SnGa2GeSe2 (Cm) / HSE06+D3(BJ) (remark: doubtful: it includes the strain energy of another functional's geometry) / ΔH_mix relative to GaGeSe (R-3m) and GaSnSe (R-3m): -4.261 meV per atom
GaRbTe2 (I4/mcm) / rSCAN / heat of formation: -0.84 eV atom⁻¹
Cs3AuI2 (Immm) / DFT-r2SCAN / mean atomic volume: 55.6 A^3/atom
Rb2HfCl2I4 (C2/m), +1% uniaxial strain along [100] / DFT-HSE06 / computed lowest direct band-gap energy E_dir: 3.421 eV
ZrCu2Ga (Fm-3m), -2.25% uniaxial strain along [111] / DFT (LDA) / mean density of states in a window of roughly ±0.2 eV centred on E_F: 0.290 states/eV per atom / avg. Fermi velocity v_F: 7.527 10⁵ m/s / total energy per atom referenced to zero strain: 4.678 meV per atom / uniaxial normal stress (compression negative): -4.867 GPa
rhombohedral AgSbTe2 / PET-OMAD-S (machine-learned potential) / modulus of rigidity (Hill average): 21.63 GPa / E_VRH: 57.20 GPa / C11: 84.70 GPa / C12: 37.28 GPa / C13: 43.45 GPa / C33: 67.23 GPa
AlLiSe2 (P-3m1) / PET-OMAD-S (machine-learned potential) (remark: without LO-TO splitting) / highest phonon wavenumber at q = 0 (without LO–TO splitting): 423 1/cm
ordered Mg0.5Hg0.5S (R-3m), +0.5% (0001) biaxial strain / DD-RSH-CAM / computed bandgap: 3.03 eV
KHCl2 (R-3m), on the lattice of TlHCl2 / DFT (LDA) (remark: without LO-TO splitting) / highest phonon wavenumber at q = 0 (without LO–TO splitting): 1000 1/cm
Cd4Ca4SiGe3 (I4mm) / PET-OMat-S (machine-learned potential) / modulus of rigidity (Hill average): 27.67 GPa / E_VRH: 69.39 GPa / highest phonon frequency at q = 0 for the cell used in the calculation: 214.6 1/cm / ΔH_mix relative to CaCdGe (P4/nmm) and CaCdSi (P4/nmm): 1.155 meV per atom / Voigt-Reuss-Hill Poisson ratio ν_VRH: 0.254 / polycrystalline longitudinal sound velocity: 4.140 km/s
ordered Mg0.5Zn0.5O (P3m1), +2% (0001) biaxial strain / DFT-PBEsol / total energy per atom referenced to zero strain: 4.946 meV per atom / direction-averaged in-plane stress σ_ip (positive for tension): 3.433 GPa
ordered Mg0.75Hg0.25Te (P-43m) / PET-OMat-S (machine-learned potential) / mean atomic volume: 35.1 A^3/atom
Al2Ga3InP6 (P3m1) / DFT-r2SCAN / volumetric mass density: 3.674 g/cm³ / mean nearest-neighbour distance: 2.382 Å / unit-cell parameter a: 3.902 Å / c: 19.33 Å / average P-site bond length (4 nearest neighbors): 2.400 Å
Au4K4SeS3 (Pm) / DFT-PBEsol / bulk modulus B: 13 GPa
Cu4InEr (F-43m), at the lattice parameters of ErAuCu4 / mBEEF / net magnetization: 0.49 μB/atom
Al3ScGaN5 (P1) / DFT-HSE06 / computed bandgap: 4.52 eV
InAgRh2 (P4/mmm), at the lattice parameters of Rh2ZnIn / HSE03 / computed bandgap: 0.00 eV
ZrCs2Br5I (I4mm), (100) in-plane biaxial strain of +1.6%, no out-of-plane cell relaxation / rev-vdW-DF2 / total energy per atom referenced to zero strain: 1.818 meV per atom / direction-averaged in-plane stress σ_ip (positive for tension): 0.464 GPa
BaZn4La (F-43m) / DFT-r2SCAN / computed bandgap: 0.00 eV
AlAuLa (C2/m) / MS-PBEl / computed bandgap: 0.00 eV
VSTe (P3m1) / PBEsol+DMFT / maximum PM-phase persistent d-shell moment: 1.122 μ_B / highest instantaneous on-site magnetic moment of the d electrons: 2.105 μ_B / mass enhancement m*/m: 2.146
Sn3Si4 (R-3m) / DFT-r2SCAN / computed bandgap: 0.00 eV
CdZn3Pd3Ba3Si2 (Cm) / DFT-PBEsol / heat of formation: -0.45 eV atom⁻¹
W4TiTa3 (P4/mmm) / LAK / mean density of states in a window of roughly ±0.2 eV centred on E_F: 1.029 states/eV per atom